compound; space group; case; theory; remark; result
CaHgO2; R-3m; -; r2SCAN; -; "quadrupole coupling size (Hg) 735 MHz; highest NQR line (Hg) 367 MHz"
orthorhombic Pb₄V₂O₂₁Se₆; Fdd2; geometry optimized with r2SCAN; G0W0 from r2SCAN; -; calculated band gap 4.2 eV
WNi2Ir; Pmmn; -; r2SCAN; -; "field gradient Vzz (Ir) 10.6 ×10²¹ V/m²; field gradient's asymmetry (Ir) 0.54; quadrupole coupling size (Ir) 209 MHz; highest NQR line (Ir) 109 MHz"
chalcopyrite CuBSe2; I-42d; interstitial B, in the growth that favours it most; r2SCAN with HSE06 band edges; further charges may be stable; "formation energy with Fermi level at valence band top (charge +1) 2.26 eV; formation energy with Fermi level at valence band top (charge 0) 3.35 eV; formation energy with Fermi level at valence band top (charge -1) 4.42 eV; formation energy with Fermi level at valence band top (charge -2) 6.27 eV; formation energy with Fermi level at valence band top (charge -3) 8.35 eV"
tetragonal InZn₂Y₃; P4/mmm; -; r2SCAN; -; "plasma frequency 3.31 eV; rms Fermi velocity 3.94 ×10⁵ m/s; resistivity times mean free path 20.2 ×10⁻¹⁶ Ω m²; lowest plasma frequency 2.70 eV; highest plasma frequency 3.57 eV; resistivity times mean free path along best axis 17.9 ×10⁻¹⁶ Ω m²"
orthorhombic ordered Ga₀.₂Al₀.₈Sb; Imm2; Mn-for-Ga substitution; r2SCAN+rVV10 with HSE06 band edges; further charges may be stable; "transition level above valence band (0/-1) 0.22 eV; transition level below conduction band (0/-1) 1.38 eV"
triclinic PdAgF₆; P1̄; -; r2SCAN; -; "hole mass (at 23° from the normal to the bc plane) 8.9 m_e; hole mass (at 9° from [111]) 15 m_e"
monoclinic TaInSr₂O₆; P2₁/c; In monovacancy; r2SCAN with HSE06 band edges; -; "zero phonon line (electron capture at charge -2) 4.38 eV; relaxation energy (electron capture at charge -2) 1.45 eV; mean phonon energy (electron capture at charge -2) 49 meV; lower bound on the Huang Rhys factor (electron capture at charge -2) 29.4; classical barrier to nonradiative capture (electron capture at charge -2) 1.47 eV; emission peak if radiative (electron capture at charge -2) 2.93 eV"
cubic AuLaBa₂O₆; Fm3̄m; p-type conduction; HSE06+SOC; -; "highest power factor over relaxation time (300 K) 14 ×10¹⁰ W/(m K² s); highest power factor over relaxation time (600 K) 29 ×10¹⁰ W/(m K² s); highest power factor over relaxation time (900 K) 37 ×10¹⁰ W/(m K² s)"
orthorhombic Al₃CrV₄; Pmmn; -; r2SCAN; -; energy above hull 119 meV/atom
tetragonal Bi₂O₂Te(101)/tetragonal MgF₂(110) heterojunction; -; -; r2SCAN+rVV10 with HSE06 band edges; this method missed its lab check; conduction offset (film less substrate) -1.99 eV
I-4 Cu2ZnGeTe4(001) on Im-3 IrAs3(100); -; -; r2SCAN+rVV10 with HSE06 band edges; this method missed its lab check; valence offset (film less substrate) -0.55 eV
monoclinic IrRu₂Ni₂; P2₁/m; -; r2SCAN; -; "field gradient Vzz (Ir) 3.10 ×10²¹ V/m²; field gradient's asymmetry (Ir) 0.35; quadrupole coupling size (Ir) 61.1 MHz; highest NQR line (Ir) 31.2 MHz"
SrBi2Nb2O9; Cmc21; W on Nb's site, in the growth that favours it most; r2SCAN with HSE06 band edges; -; formation energy with Fermi level at valence band top (charge +1) -2.44 eV
skutterudite IrSb₃; -; at T = 600 K; r2SCAN; -; "frequency below which heat is carried (50%) 42 cm-1; frequency below which heat is carried (90%) 109 cm-1"
orthorhombic GaMg₂PN₄; Pmn2₁; Mg antisite on the Ga site, defect formation energy minimized over growth conditions; r2SCAN with HSE06 band edges; further charges may be stable; formation energy with Fermi level in mid gap 0.10 eV
sillenite-type Bi₁₂GeO₂₀; -; Al-for-Ge substitution, defect formation energy minimized over growth conditions; r2SCAN with HSE06 band edges; -; "formation energy with Fermi level at valence band top (charge 0) 1.47 eV; formation energy with Fermi level at valence band top (charge -1) 2.06 eV"
rhombohedral NpNCl; R3̄m; -; HSE06; -; calculated band gap 1.2 eV
Cu2HgGeTeS3; Cm; -; GW (G0W0 from HSE06); -; calculated band gap 1.1 eV
CoTa2S5; Cmcm; -; r2SCAN+SOC; -; orbital moments (spins along b, Ta) -0.018 μB
tetragonal Sn₃Ba₄O₁₀; I4/mmm; Sn self-interstitial, defect formation energy minimized over growth conditions; r2SCAN with HSE06 band edges; further charges may be stable; "formation energy with Fermi level at valence band top (charge +4) -4.37 eV; formation energy with Fermi level at valence band top (charge +2) -0.47 eV"
K4Nb8SiO18(PO4)4; P-4m2; Si on Nb's site, site 4i at 0.32 0.32 0.5, in the growth that favours it most; r2SCAN with HSE06 band edges; By its imaginary polar vibration the perfect crystal would distort at 0 K, and these numbers are for the undistorted form; formation energy with Fermi level in mid gap 1.18 eV
La2CrRh3As4; P-4m2; -; r2SCAN+SOC; -; "magnetic anisotropy constant 0.75 MJ/m³; magnetic anisotropy energy 0.89 meV per magnetic atom"
α-PbO2-type SnO₂; Pbcn; p-type conduction; HSE06+SOC; -; "highest power factor over relaxation time (300 K) 36 ×10¹⁰ W/(m K² s); highest power factor over relaxation time (600 K) 48 ×10¹⁰ W/(m K² s); highest power factor over relaxation time (900 K) 49 ×10¹⁰ W/(m K² s)"